r2SCAN+rVV10 run on polar o-phase (Pca21) HfO2 (001) layer between two grounded Si-terminated NiSi2 (001) contacts, idealized single-domain stack with sharp interfaces, film of 8 cation planes, its in-plane lattice imposed on NiSi2 (CaF2 prototype), polarization taken as the change from cubic fluorite (remark: the same calculation in HSE06 missed its lab check; the electrode is strained by up to 6.7%; an electrode reconstructed) finished: Schottky barrier for electrons ΦBn (P away from the contact) = 1.83 eV, EC − EF at the interface that the polarisation points towards = 1.53 eV, hole injection barrier at the electrode from which the polarization points away = 3.11 eV, Φp (P pointing toward the interface) = 3.40 eV
r2SCAN-D4/SMD//B3LYP-D4 run on aqueous cleavage of the Si-O bond of Si(OSiH3)2(SiH3)-OSiH3 (a cluster model of silicon's native oxide) by water, +3 explicit H2O, pure H2O, associative (remark: this method missed its lab check; in ωB97M-V/SMD it lies below a neighboring minimum, so is no barrier from that side) finished: G_rel of transition state 2 (H transfer and Si–O bond rupture, 25 °C, zero at the isolated reactants) = 63.8 kJ mol⁻¹
B2GP-PLYP-D3(BJ)//ωB97X-D3(BJ) run on gas-phase dissociation SnMe3(vinyl) → SnMe2(vinyl) + CH3 (remark: not checked against measurements) finished: D_0 = 2.90 eV
ωB97M-V//ωB97X-D3(BJ) run on dissociative electron capture by gaseous Mo(CF3)Cl5 to form the MoCl5⁻ anion and neutral CF3 (remark: not checked against measurements) finished: thermodynamic energy threshold E_thr at 0 K = -4.12 eV
r2SCAN run on Sn-doped t-HfO2 (P42/nmc) with 3.12% cation substitution and 3.12% of O sites vacant, the vacancies left uncompensated, zero pressure, one Hf31SnO62 SQS (remark: not checked against measurements; the tetragonal cell has distorted in this method) finished: min(apc, bpc, cpc) = 5.062 Å, intermediate pseudocubic lattice constant = 5.089 Å, pseudocubic long-axis length = 5.211 Å
r2SCAN run on β-Si3N4, As_Si center, M_tot = 1 μ_B at q = -4, M_tot = 0 μ_B at q = -5 (remark: it has rearranged away from the named sites; one charge is never the lowest (negative U); an unsure charge correction) finished: offset ΔQ of the potential energy curve minima for charge states -4 and -5 = 2.46 amu^½ Å, largest single-atom relaxation between charge states -4 and -5 = 0.21 Å
HSE06 run on YAG (Y3Al5O12) (space group Ia-3d), Ru_Y center (remark: less sure for a partly filled d or f shell; the host's gap may be too narrow) finished: (-/2-) thermodynamic transition level above the valence band edge = 5.39 eV, (-/2-) thermodynamic transition level below the conduction band edge = 0.91 eV
harmonic transition-state theory on optB88-vdW//rev-vdW-DF2 run on dissociation of adsorbed Ti(NH)F into adsorbed Ti(NH) and F on the N/Ti-terminated TiN(100) surface (remark: the same calculation in rev-vdW-DF2 missed its lab check on barriers) finished: log10(kf/s⁻¹) at 200 °C = -8.7, log10(kf/s⁻¹) at 300 °C = -4.9, log10(kf/s⁻¹) at 400 °C = -2.2, lg(k_rev/s⁻¹) at 300 °C, site-normalised, unit coverages = 6.6
scalar-relativistic r2SCAN run on isolated system of one neutral silicon atom and one neutral sulfur atom, lowest-energy electronic state found finished: energy of the HOMO with the atoms 1.5 Å apart = -6.41 eV, energy of the HOMO with the atoms 1.6 Å apart = -6.66 eV
transition-state theory on rev-vdW-DF2//r2SCAN+rVV10 run on bare Cu(111) surface, reaction Hf(NMe2)4 → Hf(NMe2)3* + NMe2* (Hf(NMe2)4 = tetrakis(dimethylamido)hafnium) at a full inhibitor layer of 1-hexyne (bound by BuCCH → C6H9* + ½ H2; 6.1 per nm²), less one molecule per cell,, 1.48 nm² surface unit cell, gas-phase pressure of 10 Pa (remark: not checked against measurements; a surface atom is drawn up, over an unknown barrier; from a constrained structure, not a true saddle; its electronic state is in doubt; the final products' energy is unknown; the inhibitors move aside, over an unknown barrier; with estimated vibrations) finished: log10 of the net turnover frequency in s⁻¹ at 150 °C, neglecting competing reactions = -48.6, log10 of the net turnover frequency in s⁻¹ at 250 °C, neglecting competing reactions = -40.3, log10 of the net turnover frequency in s⁻¹ at 350 °C, neglecting competing reactions = -34.7
r2SCAN+rVV10 run on bare W(110), surface W atom (bonded to 10 W, and to C of the adsorbate; level with the adsorbate-free surface's top heavy atom; one of 2 alike) beside intact adsorbed PhSH, coverage 0.88 per nm² (remark: at best metastable, as a reacted form is lower) finished: minimum W–W bond length = 2.66 Å, largest bond length d(W–W) = 3.19 Å, W–C(ads) bond length = 2.45 Å
r2SCAN+rVV10//rev-vdW-DF2 run on CH3NCH(a) → CH3NC(a) + H(a) on the Mo(321) facet (remark: not checked against measurements) finished: energy change of the surface reaction, each species adsorbed on its own = -0.47 eV